Computed values

compound & symmetry & system & method & remark & result \\
\hline
amorphous Ga-Zn oxide (Ga:Zn = 1:5) & - & O atom (of those within 4 Å) whose 1s level changes most at an O vacancy (charge +2) & r2SCAN ΔSCF & not checked against measurements; a learned potential made the glass; without the cell's charged background, about 0.2 eV higher per unit of positive charge; some sites include a lasting rearrangement of the glass & site-averaged O 1s CLS in 4-fold zinc coordination (7 sites, site BE minus mean O BE in the defect-free film) 0.50 eV \\
non-crystalline Ga-Zn oxide of metal composition Ga:Zn = 1:1 & - & O atom (of a hydroxyl; neighbours Ga at 1.89 Å (which has 4 O), Ga at 1.92 Å (4 O); H at 0.982 Å; 0.98 Å from the defect) at interstitial H (charge +1; as a hydroxyl; nearest metals Ga at 2.4 Å, Ga at 2.5 Å, Ga at 2.6 Å, Zn at 2.9 Å and Zn at 3.1 Å) & r2SCAN ΔSCF & a learned potential made the glass; includes a lasting rearrangement of the glass; without the cell's charged background, about 0.2 eV higher per unit of positive charge & O 1s core-level shift (CLS) from the mean O binding energy in the pristine film 1.88 eV \\
α-quartz GeO2 & P3121 & vacancy of O next to a vacancy of O, charge +2, atom: O with 3 Ge at 1.88 to 1.92 Å, 1.9 Å from the defect & PBEsol ΔSCF on r2SCAN geometries & such values missed their lab check; an unsure alignment & O 1s XPS chemical shift relative to the defect-free host 2.25 eV \\
non-crystalline Ga-Zn oxide of metal composition Ga:Zn = 5:1 & - & O atom (neighbours Ga at 1.84 Å (which has 4 O), Ga at 1.88 Å (5 O), Ga at 1.93 Å (5 O)), undefected host, quenched structure no. 8 & LAK ΔSCF on r2SCAN geometries & not checked against measurements; a learned potential made the glass & O 1s core-level shift (CLS) from the mean O binding energy in the pristine film -0.21 eV \\
a-HfO$_{2}$-coated a-Al$_{2}$O$_{3}$ & - & O atom (bonded to 3 Hf at 2.08 to 2.27 Å; 2.4 Å from the defect's centre; 4.4 Å into the amorphous HfO2 from the interface) at an O vacancy (charge +2; 5.1 Å into the amorphous HfO2 from the interface) in a stack & HSE06 ΔSCF & atoms' shifts narrowly missed their lab check; one small model of the interface; includes a wider rearrangement of the stack & ΔE$_{B}$(O 1s) relative to the same atom in the defect-free system 0.43 eV \\
Ga$_{2}$O$_{3}$ (amorphous) & - & O atom (neighbours Ga at 1.75 Å (which has 4 O), Ga at 1.80 Å (4 O); 2.48 Å from the defect) at an O vacancy holding two H (charge 0; as two H on metals; the missing O was bonded to 3 Ga; nearest metals Ga at 1.9 Å, Ga at 2.2 Å, Ga at 2.6 Å, Ga at 2.7 Å and Ga at 2.9 Å) & HSE06 ΔSCF on r2SCAN geometries & not checked against measurements; a learned potential made the glass & O 1s core-level shift (CLS) from the mean O binding energy in the pristine film -0.97 eV \\
non-crystalline In-Zn oxide of metal composition In:Zn = 1:2 & - & O atom (neighbours Zn at 1.94 Å (which has 4 O), Zn at 1.97 Å (4 O), Zn at 2.00 Å (4 O), In at 2.19 Å (4 O); 3.15 Å from the defect) at an O vacancy (charge 0; the missing O was bonded to 1 In and 3 Zn; nearest metals Zn at 1.6 Å, In at 1.6 Å, Zn at 2.2 Å, Zn at 2.8 Å and In at 3.3 Å) & r2SCAN ΔSCF & not checked against measurements; a learned potential made the glass; it may ionize in a larger cell & O 1s core-level shift (CLS) from the mean O binding energy in the pristine film -0.20 eV \\
cubic boron nitride & F$\bar{4}$3m, No. 216 & defect pair of an O-for-N substitution and a S-for-N substitution, charge 0, atom: O with 3 B at 1.46 to 1.58 Å, part of the defect & HSE06 ΔSCF on r2SCAN geometries & such values missed their lab check & O 1s XPS chemical shift vs. O on the N site (q = +1) -2.48 eV \\
HZO & Pc, No. 7 & defect pair of a Sc-for-Hf substitution and a H interstitial, polar orthorhombic phase, Hf and Zr in alternate (001) planes, charge -2, atom: O with 2 Zr at 2.10 to 2.40 Å, 1 Sc at 2.14 Å, 1 Hf at 2.22 Å and 3 O at 2.49 to 2.55 Å, 2.1 Å from the defect & HSE06 ΔSCF on r2SCAN geometries & such values missed their lab check & O 1s BE shift referenced to the same crystallographic site in the pristine host -0.55 eV; O 1s core-level binding energy shift relative to the average over O sites in the perfect crystal -0.79 eV \\
amorphous In-Ga-Zn-O (In:Ga:Zn = 1:2:1) & - & O atom (of those within 4 Å) whose 1s level changes most at an O vacancy holding two H (charge 0) & HSE06 ΔSCF on r2SCAN geometries & not checked against measurements; a learned potential made the glass; some sites include a lasting rearrangement of the glass & ΔE$_{B}$(O 1s) relative to the O average in the defect-free film (mean of 8 sites) -0.35 eV; lowest O 1s core-level shift among 8 sites, relative to the mean O 1s binding energy of the defect-free film -0.84 eV; O 1s core-level shift (CLS) from the mean O 1s BE of the defect-free film, maximum across 8 sites 0.29 eV; site-to-site variation (1σ) in the O 1s core-level shift across 8 sites 0.42 eV \\
hydroxylated wurtzite ZnO(0001), with 5.6 bridging OH per nm² & - & O atom (bonded to 2 H, and to Zn of the surface; donating 2 H bonds to O) of intact adsorbed H2O, coverage 0.92 per nm² & PBEsol ΔSCF on r2SCAN+rVV10 geometries & not checked against measurements; the slab has an unscreened polarization field; a bond of the surface opens & XPS chemical shift of O 1s vs. O bonded to 2 H in H$_{2}$O(g) -4.52 eV \\
hydroxylated α-Al$_{2}$O$_{3}$(0001) (5.1 terminal OH/nm², 5.1 bridging OH/nm²) & - & O atom (bonded to H and C; accepting an H bond from O, donating an H bond to O) of intact adsorbed acetylacetone (enol), surface coverage 0.73 nm⁻² & HSE06 ΔSCF on r2SCAN+rVV10 geometries & not checked against measurements; a bond of the surface opens & ΔE$_{B}$ O 1s vs. gas-phase Hacac O bonded to H and C 0.81 eV \\
bare bixbyite Y2O3(111) & - & O atom (bonded to Mo) of intact adsorbed MoO2Cl2, coverage 0.52 per nm² & HSE06 ΔSCF on r2SCAN+rVV10 geometries & not checked against measurements; partly dissociated, with a bond stretched by over 18%; at best metastable, as a reacted form is lower; less sure, as electrons probably drifted into a level that the hole pulls down & O 1s BE shift (reference: O attached to Mo in MoO$_{2}$Cl$_{2}$ vapor) -2.16 eV \\
ZrO2/SiO2 on Si(001) & - & O atom (bonded to 2 Si at 1.59 to 1.67 Å with an angle of 139°; 3.5 Å from the defect's centre; 0.8 Å into the amorphous SiO2 from the Si/SiO2 interface at the channel's lower face) at a Si dangling bond (backed by three Si) (charge -1; 0.4 Å into the Si from the Si/SiO2 interface at the channel's lower face) in a stack & r2SCAN ΔSCF on HSE06 geometries & atoms' shifts narrowly missed their lab check; one small model of the interface & ΔE$_{B}$(O 1s) relative to the same atom in the defect-free system -0.46 eV \\
OH-terminated anatase TiO$_{2}$(001) (4.7 terminal OH nm⁻²) & - & O atom (in C3H8O2Ti; bonded to H and Ti; accepting an H bond from O, donating an H bond to O) of the adsorbed product of the step (O)2Ti(OiPr)2* + H2O → (O)2Ti(OH)(OiPr)* + iPrOH (earlier: Ti(OiPr)4 binds at O-H and loses OiPr as iPrOH, then the grafted group loses OiPr as iPrOH to another O-H), surface coverage 0.78 nm⁻² & HSE06 ΔSCF on r2SCAN+rVV10 geometries & not checked against measurements; the real surface's full reconstruction is left out; the product may have lower forms & XPS chemical shift of O 1s vs. O bonded to 2 H in H$_{2}$O(g) -3.31 eV \\
monoclinic HfO2(001) on amorphous SiO2 & - & O atom (bonded to 1 H at 0.96 Å and 2 Hf at 2.12 to 2.16 Å; bonded to the added H; 0.2 Å into the monoclinic HfO2 from the interface) at an O vacancy with added 2 H (charge +4; 0.1 Å into the amorphous SiO2 from the interface) in a stack & PBEsol ΔSCF on HSE06 geometries & atoms' shifts narrowly missed their lab check; one small model of the interface; the passivant doesn't stay bonded at the defect & ΔBE of O 1s (reference: mean line inside monoclinic HfO$_{2}$, defect absent) 3.05 eV; O 1s core-level shift in the initial-state approximation, referenced to the average over interior sites of defect-free m-HfO$_{2}$ 2.03 eV; final-state binding-energy shift ΔE$_{final}$ of O 1s w.r.t. the interior average of pristine monoclinic-phase HfO$_{2}$ 1.02 eV \\
SiO$_{2}$/Si(110) interface & - & O atom (bonded to 2 Si at 1.62 to 1.66 Å with an angle of 136°; 3.8 Å from the defect's centre; 0.2 Å into the amorphous SiO2 from the interface) at interstitial H (charge -1; 1.3 Å into the amorphous SiO2 from the interface) in a stack & HSE06 ΔSCF & atoms' shifts narrowly missed their lab check; one small model of the interface & ΔE$_{B}$(O 1s) relative to the same atom in the defect-free system -0.24 eV \\
non-crystalline In-Zn oxide of metal composition In:Zn = 2:1 & - & O atom (neighbours Zn at 1.90 Å (which has 4 O), In at 2.18 Å (5 O), In at 2.22 Å (6 O), In at 2.40 Å (6 O)), undefected host, quenched structure no. 7 & HSE06 ΔSCF on r2SCAN geometries & not checked against measurements; a learned potential made the glass & O 1s core-level shift (CLS) from the mean O binding energy in the pristine film 0.43 eV \\
pristine InP(110) & - & O atom (bonded to H and C; donating an H bond to O) of intact adsorbed hexafluoroacetylacetone (enol), surface coverage 0.68 nm⁻² & r2SCAN ΔSCF on r2SCAN+rVV10 geometries & not checked against measurements & O 1s CLS relative to the O bonded to H and C in gas-phase hexafluoroacetylacetone (Hhfac) -3.21 eV; initial-state part of the O 1s shift (relative to O bonded to H and C in gaseous Hhfac) -1.54 eV; final-state (screening) part of the O 1s shift (relative to O bonded to H and C in gaseous Hhfac) -1.67 eV \\
a-Al$_{2}$O$_{3}$-coated a-SiO$_{2}$ & - & O atom (bonded to 2 Si at 1.61 to 1.62 Å with an angle of 133°; 5.0 Å from the defect's centre; 1.9 Å into the amorphous SiO2 from the interface) at an O vacancy (charge 0; 3.1 Å into the amorphous SiO2 from the interface) in a stack & PBEsol ΔSCF on HSE06 geometries & atoms' shifts narrowly missed their lab check; one small model of the interface; includes this model's interface dipole & O 1s BE shift (reference: mean peak position inside the amorphous Al$_{2}$O$_{3}$, defect absent) 0.80 eV; O 1s binding energy shift due to initial-state effects, relative to the line averaged over the interior of the amorphous Al$_{2}$O$_{3}$ before the defect is introduced 0.26 eV; O 1s CLS, screening part (ref. mean line inside defect-free a-Al$_{2}$O$_{3}$) 0.54 eV \\
amorphous In-Ga oxide (In:Ga = 1:2) & - & O atom (neighbours Ga at 1.81 Å (which has 4 O), Ga at 1.90 Å (5 O), In at 2.08 Å (5 O)), defect-free, quenched sample 8 & HSE06 ΔSCF on r2SCAN geometries & not checked against measurements; a learned potential made the glass & O 1s core-level shift (CLS) from the mean O binding energy in the pristine film -0.20 eV \\
amorphous In-Zn oxide (In:Zn = 1:1) & - & O atom (neighbours Zn at 1.94 Å (which has 4 O), Zn at 2.02 Å (4 O), In at 2.17 Å (6 O), In at 2.47 Å (4 O); 3.9 Å from the defect) at an O vacancy holding one H (charge -1; as H on metal; the missing O was bonded to 1 In and 2 Zn; nearest metals Zn at 1.7 Å, In at 1.9 Å, Zn at 2.0 Å, Zn at 3.1 Å and Zn at 3.4 Å) & HSE06 ΔSCF on r2SCAN geometries & not checked against measurements; a learned potential made the glass; it may ionize in a larger cell; metals trap two of the electrons, and in HSE06 such forms are almost never as stable as charge +1; without the cell's charged background, about 0.2 eV higher per unit of positive charge & O 1s core-level shift (CLS) from the mean O binding energy in the pristine film -0.49 eV \\
amorphous In-Ga-Zn-O (In:Ga:Zn = 1:4:1) & - & O atom (neighbours Ga at 1.86 Å (which has 4 O), Ga at 1.94 Å (5 O), Zn at 2.05 Å (4 O), Zn at 2.17 Å (4 O); 2.48 Å from the defect) at an O vacancy holding one H (charge -1; as H on metal; the missing O was bonded to 3 Ga and 1 Zn; nearest metals Ga at 1.5 Å, Ga at 1.8 Å, Zn at 2.2 Å, Ga at 2.4 Å and Zn at 3.4 Å) & r2SCAN ΔSCF & not checked against measurements; a learned potential made the glass; it may ionize in a larger cell; metals trap two of the electrons, and in HSE06 such forms are almost never as stable as charge +1; without the cell's charged background, about 0.2 eV higher per unit of positive charge & O 1s core-level shift (CLS) from the mean O binding energy in the pristine film -0.15 eV \\
a-Al$_{2}$O$_{3}$-coated a-InGaZnO$_{4}$ & - & O atom (bonded to 1 Ga at 1.89 Å, 2 Zn at 2.05 to 2.06 Å and 1 In at 2.29 Å; 2.5 Å from the defect's centre; 5.7 Å into the amorphous InGaZnO4 from the other interface) at an O vacancy (charge 0; 6.4 Å into the amorphous InGaZnO4 from the interface) in a stack & PBEsol ΔSCF on HSE06 geometries & atoms' shifts narrowly missed their lab check; one small model of the interface & ΔE$_{B}$(O 1s) relative to the same atom in the defect-free system 0.30 eV; initial-state contribution to the O 1s core-level shift relative to the same atom without the defect 0.56 eV; final-state component of the O 1s CLS vs. the same atom in the defect-free cell -0.26 eV \\